Computed values

crystal & symmetry & functional & remark & result \\
\hline
AuPd$_4$ & I4/mmm & PET-MAD-S 1.6 (machine-learned potential) & doubtful: the cell is unstable against strain in DFT & C11 142.0 GPa; C12 174.7 GPa; C13 148.3 GPa; C33 197.7 GPa; C44 74.63 GPa \\
MnAlTe & F$\bar{4}$3m & MACE-MPA-0 (machine-learned potential) & not the ground state & C11 11.12 GPa; C12 36.34 GPa; C44 -248.1 GPa \\
AuVO$_3$ & R$\bar{3}$ & PBEsol & doubtful: the cell is unstable against strain in DFT & C11 195.8 GPa; C12 137.8 GPa; C13 95.08 GPa; C33 151.8 GPa; C44 -29.70 GPa \\
AgCuSb & F-43m & PET-OMAD-S (machine-learned potential) & - & C11 80.27 GPa; C12 97.95 GPa; C44 -6.57 GPa \\